Calculated properties

Formula; System; Method; Remark; Forward intrinsic coercive field (maximum-slope estimate from the switching path) [MV/cm]; Intrinsic coercive field for backward switching, from the steepest slope of the energy path [MV/cm]
polar o-ZrO2 with 3.12% of the cations replaced by Ca and 1.56% of the O sites left vacant as compensation; (001) film, +2% biaxial strain, Zr31CaO63 SQS cell, homogeneous polarization switching with polar and spacer layers interchanged; DFT (r2SCAN); "the same calculation in r2SCAN+rVV10 missed its lab check; real films switch at far lower fields"; 24.2; 15.4
ZrO2 in the polar orthorhombic Pca2_1 structure with Y replacing 3.12% and Ga replacing 3.12% of the cations, charge-balanced by vacancies on 1.56% of the O sites; zero stress, one Zr30YGaO63 SQS supercell, coherent switching path through the t-phase; DFT (r2SCAN); "the same calculation in r2SCAN+rVV10 missed its lab check; real films switch at far lower fields"; 5.8; 4.0
Sc- and F-doped o-Hf0.5Zr0.5O2 (Pca2₁), Sc on 6.25% of cation sites and F on 3.12% of anion sites; stress-free, one SQS (Hf15Zr15Sc2O62F2), homogeneous switching, polar layers become spacers and spacers become polar; DFT (PBEsol); "the same calculation in r2SCAN+rVV10 missed its lab check; another path to the same state is lower; real films switch at far lower fields"; 17.4; 12.8
polar o-ZrO2 with 6.25% of the cations replaced by Ni and 3.12% of the O sites left vacant as compensation; stress-free, one SQS (Zr30Ni2O62), homogeneous switching, polar layers become spacers and spacers become polar; DFT (LDA); "the same calculation in r2SCAN+rVV10 missed its lab check; real films switch at far lower fields"; 7.9; 3.5